crystal  space group  case  functional  result
Ta₃WC₄  P1̄  C2/m-ordered, unlike-pair fraction 42%  DFT-PBE  volume 10.9 Å³/atom
TiSSe  P2/m  on the lattice of HfSSe  PBE+D3(BJ)  average distance from each atom to its closest neighbor 2.512 Å; Ti-site bond length averaged over the 6 nearest neighbours 2.537 Å